DFT-LDA gives the (11-20) surface of Ag4CuIn3 (P3m1) (7.7 Å film) (remark: doubtful: it includes the strain energy of another functional's geometry) a specific surface energy of 0.86 J/m^2.

PET-OMat-S (machine-learned potential) gives PdCo4(10-10) (P-3m1) (film thickness 8.8 Å) a specific surface energy of 1.84 J/m^2.

DFT (PBEsol) predicts that SnRh2Y(100) (I4/mmm) (film thickness 11.1 Å) has a specific surface energy of 1.32 J/m^2.

WC predicts that Al2Sc(11-20) (P6/mmm) (film thickness 8.9 Å) (remark: doubtful: it includes the strain energy of another functional's geometry) has a specific surface energy of 1.38 J/m^2.

r2SCAN meta-GGA predicts that OsBeSi(100) (I4mm) (film thickness 8.9 Å) has a specific surface energy of 3.05 J/m^2.

SevenNet-l3i5+D3(BJ) (machine-learned potential) predicts that the (010) surface of zinc metasilicate (ZnSiO3) (Pnc2) (film thickness 3.6 Å) has a specific surface energy of 1.25 J/m^2.

DFT (PBEsol) predicts that BiPt2Y2(100) (P4/mbm) (film thickness 3.9 Å) has a specific surface energy of 1.35 J/m^2.

EAM (force field) predicts that Ag8Pd3(001) (C2/m) (film thickness 9.8 Å) has a specific surface energy of 1.36 J/m^2.